Calculated properties

Compound & Space group & Case & Functional & Remark & Result \\
\hline
Zr3SiO & Cmcm & (1 0 0) surface, 7.0 Å film & GGA-PBEsol & - & electron work function 3.21 eV \\
In3Se & R-3m & (11-20) surface, 7.8 Å film & rev-vdW-DF2 & doubtful: it includes the strain energy of another functional's geometry & γ_surf 0.44 J/m² \\